Simulation summary

HISS gives interstitial H in BN (F-43m) (net spin 0 μB at charge +1 and 1 μB at charge 0) (remark: such barriers missed their lab check, and real ones can be far lower) a classical electron capture barrier at charge +1 from the configuration coordinate diagram of 0.69 eV and an activation barrier for capture of an electron at charge +1, Marcus model of 0.36 eV.

RPBE predicts that H diffusion along the coherent interface of Ir(111) with Ru(0001) (CSL-type match of 1:1 surface cells, in-plane rotation 0°, Ru strain 0.5% and 0.5%) (remark: the same calculation in r2SCAN missed its lab check; an idealized interface; the defect probably lies lower away from the interface) has an Arrhenius activation energy for diffusion along [1̄01], including any point-defect formation term of 0.37 eV, an Arrhenius activation energy for diffusion along [12̄1], including any point-defect formation term of 0.37 eV, a minimum activation energy over directions, referenced to bulk diffusion of 0.06 eV and an activation energy in the easiest direction minus the bulk value, plus the segregation energy of -0.27 eV.

rev-vdW-DF2 gives the band of the antisymmetric N-H stretch of weakly hydrogen-bonded NH2 bonded to Si (5 modes per cell) at the reacting site before the step N-MoF5* + NH3 → N-MoF4(NH2)* + HF (earlier: MoF6 binds at N-H and loses F as HF; one surface proton had also moved) on β-Si₃N₄(0001) surface terminated with 6.0 NH₂ and 6.0 NH per nm² (supercell cross-section 1.5 nm²) (remark: such values missed their lab check in r2SCAN+rVV10) an intensity-weighted mean harmonic frequency of 3502 cm-1.

harmonic transition-state theory on optB88-vdW//rev-vdW-DF2 gives the reaction HCOOH* → HCOO* + H* on Mo(321) precovered with 9.0 CO per nm² (1.11 nm² cell) (remark: the same calculation in rev-vdW-DF2 missed its lab check on clean surfaces' barriers; the layer has a lower arrangement that the search missed; the search may have missed a lower arrangement of the layer; any barrier to entering the layer is left out) a log₁₀ of the reaction probability per gas-surface collision at 300 °C, without blocking by the layer of -0.4.

CCSD(T)//ωB97X-D3(BJ) predicts that the gas-phase reaction Pt(CH₃)I(CO)₂ + HI → PtI₂(CO)₂ + CH₄ (remark: the same calculation in ωB97M-V missed its lab check on transition metals' reaction enthalpies) has a H(products) − H(reactants) at 298 K of -119.0 kJ/mol.

r2SCAN ΔSCF predicts that Cl on O's site next to a vacancy of Zr in monoclinic ZrO2 (P21/c) (charge -1, on the O site with 3 Zr at 2.05 to 2.16 Å, atom: Zr with 6 O at 1.94 to 2.26 Å and 1 Cl at 2.94 Å, 2.3 Å from the defect) (remark: such values missed their lab check, which had only other elements) has an EB(Zr 3d) − EB(Zr 3d, perfect crystal) of -0.27 eV, an initial-state component of the zirconium 3d XPS chemical shift, referenced to the defect-free host of -0.23 eV and a screening contribution to the Zr 3d binding-energy shift with respect to the pristine crystal of -0.04 eV.

DFT-r2SCAN predicts that the Cuᵢ–La_{Hf} complex in baddeleyite-type HfO₂ (total magnetization (μB): 1 for q = -1, 0 for q = -2) (remark: one charge is never the lowest (negative U); such energies were too low in their lab check) has an E_opt (vertical), electron photoionization to the conduction band from charge -2 of 1.56 eV.

rev-vdW-DF2 predicts that Co_5 supported on CH₃-passivated Si(111), every top-layer Si atom capped by a single CH₃ (most stable structure located, not reacted with the substrate) (remark: the same calculation in r2SCAN+rVV10 missed its lab check; may include a change of the surface itself; an atom lies within the surface; the lowest form lies wholly beneath the top layer; a cluster changed between flat and heaped in this method; the flat form isn't level) has an energy gain per atom on clustering of isolated adatoms (positive if clustering is favourable) of 0.86 eV, an energy to remove one atom from the cluster as an isolated adatom of 1.46 eV, an E_f/atom, referenced to the bulk metal of 0.70 eV, an Eb/n relative to isolated gas-phase atoms (positive = bound) of 4.47 eV and a binding energy relative to separate adsorbed clusters of 3 and 2 atoms (positive if bound) of 2.17 eV.

binary-encounter-Bethe (BEB) theory on G0W0 levels//ωB97X-D3(BJ) gives gaseous BF3 (name: boron trifluoride) (remark: not checked against measurements) an energy of the electron-impact ionisation cross-section maximum of 120 eV.

DFT-r2SCAN predicts that a Ga atom (bonded to 4 O; 3.59 Å from the defect) at an O vacancy holding two H (charge 0; as two H on metals; the missing O was bonded to 4 Zn; nearest metals Zn at 1.6 Å, Zn at 1.8 Å, Zn at 2.3 Å, Zn at 2.6 Å and Zn at 3.4 Å) in amorphous GaZnO_x (Ga/Zn = 1/2) (remark: not checked against measurements; a learned potential made the glass; with the core hole its sign may differ) has a Ga 1s BE shift (initial state only) vs. mean Ga BE of the defect-free film of -0.06 eV and a defect-induced initial-state shift in the Ga 1s binding energy of the same atom of -0.07 eV.

ωB97X-D3(BJ) gives the association complex formed by SiBr₄ and AlI₃ in the gas phase before they exchange ligands to yield SiBr₃I and AlBrI₂ (spin multiplicity 1) a Si–Br separation for the bond that undergoes scission in the reaction of 2.24 Å, a Si-Br Mayer bond order (bond broken by the reaction) of 1.03, an Al–I separation for the bond that undergoes scission in the reaction of 2.45 Å, an Al-I Mayer bond order (bond broken by the reaction) of 1.20, a d(Si–I) for the bond formed by the reaction of 4.16 Å and a Mayer bond order of the new Si–I bond made by the reaction of 0.02.

HSE06 + transition-state theory with r2SCAN prefactors predicts that oxygen vacancy in amorphous In–Si–O (In:Si = 14:1) (site mean) (remark: a learned potential made the glass; not checked against measurements; leaves out hops that are too fast for the theory, which lowers the mean) has a log10 vacancy hopping rate [s⁻¹], lowest-Ea jump, charge +2, 100 °C of 4.3, a log10 vacancy hopping rate [s⁻¹], lowest-Ea jump, charge +2, 250 °C of 6.7 and a log10 vacancy hopping rate [s⁻¹], lowest-Ea jump, charge +2, 400 °C of 8.0.